First-principles data

bare TiN(100), C atom (in C3H7O; bonded to 3 H and C; one of 2 alike) of the adsorbed product of the step Ti(OiPr)4 → Ti(OiPr)3* + OiPr*, coverage 0.86 per nm² by PBEsol ΔSCF on r2SCAN+rVV10 geometries (remark: not checked against measurements; not fully relaxed in its magnetic state; the product may have lower forms; a charge-transfer final state, so the main line may lie higher) → core-level C 1s binding-energy shift (relative to C bonded to 3 H and C in gaseous Ti(OiPr)4, after adding the adsorbate-free surface's work function) -1.13 eV
tetragonal (P42/nmc) Hf0.5Zr0.5O2 with Ba on 3.12% of the cation sites and compensating vacancies on 1.56% of the O sites, clamped to the polar phase's (111) plane at 0% biaxial strain, in its own lowest orientation, one quasi-random Zr16Hf15BaO63 cell by r²SCAN (remark: the same calculation in r2SCAN+rVV10 missed its lab check; the tetragonal cell is distorted, and is tetragonal only on average) → energy relative to the polar Pca21 film 43.0 meV per formula unit
TaN (tantalum nitride) in P-6m2, no. 187, freestanding 2.94 nm thick membrane with (11-20) surface orientation, made, 20 atomic layers, 300 K, current along [0001] by RPBE on rescaled r2SCAN geometries (remark: not checked against measurements) → ballistic conductance per width 6.15 G₀/nm, ballistic conductance per cross-sectional area 0.161 ×10¹⁵ S/m², ratio to the bulk's ballistic conductance per area 5.74, ratio to the bulk's conductivity (at the same constant relaxation time) 5.60, share of the ballistic conductance in the majority spin channel 56 %
gaseous SeCl(OSiMe3)⁺, doublet, cation of: chloro(trimethylsiloxo)selenium by ωB97X-D3(BJ) → zero-point energy 3.197 eV
free-standing SnO2(110) thin film (rutile, P42/mnm, 6 cation layers), 2×1 cell, bare, doped with 2 N for O and 1 O vacancy per 43 Å² cell, dopants in the outermost cation layer by r2SCAN+rVV10 (remark: not checked against measurements) → solution energy (taking up NH3 and giving off H2O) 1.820 eV per N, change on doping in the vacuum-level step (face near the dopants minus far face) -0.50 eV
AlN in the flat-layer P6_3/mmc-type hexagonal structure (planarity imposed), with Mg on 12.5% and Ge on 12.5% of cation sites, stress-free, one quasi-random Al36Mg6Ge6N48 cell by r²SCAN (remark: not checked against measurements) → lattice constant a 3.324 Å, lattice constant c 4.210 Å
α-quartz silica, Zr_Si-Zr_Si pair, net spin 0 μB at charge 0 and 1 μB at charge -1, in a metastable form at charge 0 by HSE06 (remark: the same atoms are lower as another defect; the pair isn't bound at some charges; from an extrapolated curve; such values missed their lab check) → relaxation energy (charge -1, from the geometry of charge 0) 1.82 eV, Huang Rhys factor (charge -1, from the geometry of charge 0) 53
hydroxylated α-Al2O3(0001) (15.3 bridging OH/nm²), band of the bend of OH bonded to three Al (the lower in wavenumber of 2 such; one mode per cell) at the reacting site after the step O-SiMe3* + Al2Me6 → O-Al2Me5* + SiMe4 (earlier: SiMe3(NMe2) binds at O-H and loses NMe2 as HNMe2), 1.4 nm² cell by PBEsol (remark: such values missed their lab check in r2SCAN+rVV10; the product may have lower forms; less sure, as it couples to atoms that were held) → harmonic wavenumber 862 cm-1
InGaZnO4 (R3m) doped with antimony to 4.9×10²⁰ atoms/cm³ (4% of the indium sites), crystal with Ga and Zn in separate layers, periodic array of neutral dopants, at the undoped r2SCAN lattice, no spin-orbit coupling by LAK on r2SCAN geometries (remark: not checked against measurements; the conduction band edge is ill-defined) → shift on doping of the lowest level into which the conduction band edge splits -0.543 eV, spectral weight of the lowest level into which the conduction band edge splits 45 %, shift on doping of the second-lowest level into which the conduction band edge splits 0.374 eV, spectral weight of the second-lowest level into which the conduction band edge splits 54 %
wurtzite zinc oxide, Ag_Zn-N_O pair, charge +2, spin 1, about Cs symmetry, nucleus: O with 1 N at 1.26 Å and 2 Zn at 2.11 Å, 1.26 Å from the atom with the most spin by HSE06 → isotropic ¹⁷O hyperfine coupling a -24.1 MHz, axial ¹⁷O hyperfine coupling b (A∥ = a + 2b) 22.7 MHz, quadrupole coupling eQVzz/h of ¹⁷O -7.91 MHz, field-gradient asymmetry η 0.29, net spin on the atom (in its Voronoi cell) 0.483 electrons, net s spin on the atom (in its PAW sphere) 0.008 electrons
Al3Sc in Pm-3m, L12 structure, in shear on (110) along [1-10], other stresses relaxed by PBEsol → true shear stress (at 18.6% shear strain) 9.59 GPa, true shear stress (at 21% shear strain) 9.28 GPa
CH3 adsorbate on the Si termination of CoSi2(111) with an existing CO adlayer (3.6 CO nm⁻²), 1.12 nm² cell by RPBE//rev-vdW-DF2 (remark: the same calculation in rev-vdW-DF2 missed its lab check on clean surfaces) → adsorption energy (negative if bound) -1.92 eV, change in adsorption energy from the clean surface (positive if weaker) -0.02 eV
amorphous In-Ga-Zn oxide (In:Ga:Zn = 1:4:1), O atom (bonded to 1 In, 2 Ga and 1 Zn; to 1 In and 2 Ga without the defect; 3.83 Å from the defect) at an O vacancy holding one H (charge -1; as H on metal; the missing O was bonded to 1 In and 2 Ga; nearest metals In at 1.7 Å, Ga at 1.9 Å, Ga at 1.9 Å, Ga at 3.2 Å and Ga at 3.6 Å) by HSE06 on r2SCAN geometries (remark: such values missed their lab check; a learned potential made the glass; metals trap two of the electrons, and in HSE06 such forms are almost never as stable as charge +1) → quadrupole coupling C_Q of ¹⁷O 4.39 MHz
Si/Sn co-doped tetragonal HfO2 (P42/nmc) with 6.25% Si and 6.25% Sn on the cation sites, stress-free, one quasi-random Hf28Si2Sn2O64 cell by r2SCAN+rVV10 (remark: not checked against measurements; the tetragonal cell is distorted, and is tetragonal only on average) → Hill bulk modulus 206 GPa, Hill shear modulus 55 GPa
the gas-phase protolysis TaI5 + CH3CH2OH → Ta(CH3CH2O)I4 + HI by ωB97M-V//ωB97X-D3(BJ) → Eckart tunneling factor at the highest transition state (100 °C) 1, Eckart tunneling factor at the highest transition state (200 °C) 1, Eckart tunneling factor at the highest transition state (300 °C) 1, Eckart tunneling factor at the highest transition state (400 °C) 1
In3AlAs4 in P-43m, no. 215, point defect Re_In, an ordered alloy by r2SCAN+rVV10 with HSE06 band edges (remark: spin-orbit coupling matters here, and is left out; less sure for a partly filled d or f shell) → transition level above valence band (+1/0) 0.58 eV, transition level below conduction band (+1/0) 0.45 eV
HfZrO4 (HZO) in Pc, no. 7, La_Zr-Y_Zr pair, polar orthorhombic phase, Hf and Zr in alternate (001) planes, charge -1, spin 1/2, about C1 symmetry, nucleus: La with 8 O at 2.29 to 2.94 Å, part of the defect, 2.29 Å from the atom with the most spin by r2SCAN on HSE06 geometries (remark: this charge is never the stable one) → net spin on the atom (in its Voronoi cell) 0.036 electrons
substitutional chlorine impurity (Cl_O) in amorphous In-Ga-Zn-O of composition In:Ga:Zn = 5:1:6, at an O site originally bonded to Zn at 1.91 Å, Zn at 1.93 Å, Zn at 1.94 Å, Zn at 1.98 Å by HSE06 (remark: a learned potential made the glass; not checked against measurements; one site in one model) → Fermi level, counted upwards from the conduction band minimum, at which the ion takes two electrons and parts into a neutral O vacancy and a distant ion (charge +1) 0.51 eV
monoclinic HfO2 in P21/c, Nb on Hf's site next to a vacancy of O, charge +2, spin 1/2, on the O site with 3 Hf at a mean 2.08 Å, about C1 symmetry, nucleus: Nb with 6 O at 1.92 to 2.24 Å, part of the defect and with the most spin by HSE06 (remark: not checked against measurements) → quadrupole coupling eQVzz/h of ⁹³Nb 80.1 MHz, field-gradient asymmetry η 0.86
gas-phase protolysis Rh(hfac)(CO)2 + HN(CH3)2 → Rh(N(CH3)2)(CO)2 + Hhfac, Hhfac: hexafluoroacetylacetone (enol), hfac: hexafluoroacetylacetonate by r2SCAN-D4//ωB97X-D3(BJ) (remark: the same calculation in ωB97M-V missed its lab check on transition metals' reaction enthalpies) → reaction enthalpy at 298 K 135.5 kJ/mol
Zn and Ti co-doped wurtzite AlN (8.33% and 8.33% of cation sites, respectively), (0001) film at 0% biaxial strain, one quasi-random Al40Zn4Ti4N48 cell, uniform polarization reversal through the layered hexagonal structure by r2SCAN+rVV10 (remark: this method missed its lab check; real films switch at far lower fields) → intrinsic coercive field from the path's steepest slope (forward) 31.7 MV/cm, intrinsic coercive field from the path's steepest slope (backward) 30.9 MV/cm
chlorine-terminated Si(001)-2×1 surface, reaction P(SiH3)3(g) + Cl* → P(SiH3)2* + SiH3Cl(g) (exchange with a surface group; the two bonds swap partners) at a surface Si atom, 2.36 nm² cell by r2SCAN+rVV10 (remark: not checked against measurements) → adsorption energy before reaction (negative if bound) -0.32 eV, reaction energy (from the separated reactants to the separated products) -0.01 eV, reaction energy (from the separated reactants to the adsorbed products, before desorption) 0.29 eV
ZnTe in F-43m, vacancy on Zn's site, charge -2, no free-carrier scattering by PBEsol (partly with r2SCAN force constants) + T-matrix and Boltzmann transport (remark: the same calculation in r2SCAN missed its lab check on dopants that give free carriers; the defect's scattering is probably a little low; a lower structure may have been missed; this charge state may not be the stable one) → lattice thermal conductivity at 300 K (1e17 defects/cm³) 21.6 W/(m K), lattice thermal conductivity at 300 K (1e18 defects/cm³) 21.2 W/(m K), lattice thermal conductivity at 300 K (1e19 defects/cm³) 18.6 W/(m K), lattice thermal conductivity at 300 K (1e20 defects/cm³) 10.1 W/(m K), lattice thermal conductivity at 300 K (1e21 defects/cm³) 3.35 W/(m K)
an extra Co atom in amorphous WO3, charge +2, mean over cells by r²SCAN (remark: a learned potential made the glass) → Bader charge of Co (at the start of migration) 1.51 e, net spin moment (at the start of migration) 3 μB, distance from Co to its nearest atom (at the start of migration) 1.96 Å, strain energy of the glass (at the start of migration) 1.84 eV
polar orthorhombic Hf0.5Zr0.5O2 (space group 29) with cation-site Ga at 12.5% and compensating O vacancies on 3.12% of the O sublattice, clamped to the polar phase's (001) plane at 0% biaxial strain, in its own lowest orientation, one quasi-random Hf14Zr14Ga4O62 cell by r²SCAN (remark: not checked against measurements) → shortest edge of the pseudocubic cell 5.027 Å, middle edge of the pseudocubic cell 5.075 Å, longest edge of the pseudocubic cell 5.272 Å
the reaction Rh(EtCp)(CO)2(g) → Rh(s) + cyclo[C(CHCH3)CHCHCHCH](g) + 2 CO(g) + 1/2 H2(g) by ωB97M(2) with measured sublimation enthalpies (remark: the same calculation in ωB97M-V missed its lab check) → reaction enthalpy at 298 K 2.21 eV
Ge-Si bond oxidation in an aqueous medium with HO2⁻ as the oxidant (SiGe represented by a GeH(SiH3)F-SiH3 cluster), 3 further explicit waters, etchant at 1 mol/L, multistep oxidation by PBE0-D3(BJ)/SMD//B3LYP-D4 (remark: this method missed its lab check; no saddle was found, so a constrained structure stands in for it) → Gibbs energy of the first transition state relative to the separated reactants (25 °C) 26.3 kJ/mol
substitutional fluorine impurity (F_O) in amorphous In-Ga-Zn-O of composition In:Ga:Zn = 2:1:2, mean over sites by HSE06 (remark: a learned potential made the glass; not checked against measurements; some of the neutral vacancies are shallow in r2SCAN, and may ionise in a larger cell) → Fermi level, counted upwards from the conduction band minimum, at which the ion takes two electrons and parts into a neutral O vacancy and a distant ion (charge +1) 0.75 eV
α-Ga2O3 (R-3c) with Zr on 6.25% of the Ga sites (2.6×10²¹ cm⁻³), periodic array of neutral dopants, at the undoped r2SCAN lattice, site symmetry 3 by r²SCAN (remark: not checked against measurements) → mean nearest-neighbor distance of Zr 2.078 Å, shortest nearest-neighbor distance of Zr 1.998 Å, longest nearest-neighbor distance of Zr 2.158 Å, displacement of Zr from the lattice site 0.06 Å, mean nearest-neighbor distance of the replaced atom in the undoped host 1.999 Å
wurtzite AlN in P63mc, O on N's site next to Si on Al's site, charge 0, Cs symmetry, local vibrational mode: the 2nd highest of 2, mostly of atoms other than the defect's O and Si, in a phonon gap by HSE06 at r2SCAN's lattice (remark: its lab check passed, but had no case like this) → harmonic wavenumber 593 cm-1
Al(CH3)ClI(ads) → Al(CH3)I(ads) + Cl(ads) on Al/Cu-terminated θ-CuAl2(101) by rev-vdW-DF2 (remark: this method puts whole depositions too far uphill) → reaction energy (each species adsorbed separately) 0.05 eV
bare C54-TiSi2(001), O atom (bonded to C, and to Si and Ti of the surface) of intact adsorbed HCHO, coverage 0.64 per nm² by PBEsol ΔSCF on r2SCAN+rVV10 geometries (remark: not checked against measurements; the thin slab distorts; the surface is metastable, as it has a lower form) → core-level O 1s binding-energy shift (relative to O bonded to C in gaseous HCHO, after adding the adsorbate-free surface's work function) -3.69 eV